When an atomically thin sheet of Sb2 Te3 (R-3m, no. 166) (3 layers) is calculated with HSE03, the computed band gap is 0.4 eV. Measurements on bulk Sb2 Te3 (R-3m) find a band gap of 0.3 eV (300 K).
When the (100) surface of Ga3PAs2 (I-4m2) (5.9 Å film) is calculated with r2SCAN+D3(BJ), the computed band gap is 0.4 eV.